DFT (PBE) predicts that an ultrathin sheet of GePTe2Ti has a DOS within ~0.2 eV of EF of 0.446 states/eV per atom.
LDA (VWN) gives MoSe4Sn (P2/m) a DOS within ~0.2 eV of EF of 0.546 states/eV per atom.
DFT-LDA predicts that C2I2SrZr (Cm) (under biaxial strain of +2.4% in the (001) plane) has a DOS within ~0.2 eV of EF of 0.334 states/eV per atom, a strain-induced change in total energy of 7.267 meV per atom and an average in-plane normal stress (+ tensile, − compressive) of 2.130 GPa.
AM05 gives BCuGaTe4 (I-4) (-3% strain applied along the [001] axis) a DOS within ~0.2 eV of EF of 0.409 states/eV per atom, a strain-induced change in total energy of 3.255 meV per atom and a σ_uniaxial (tensile > 0) of -1.135 GPa.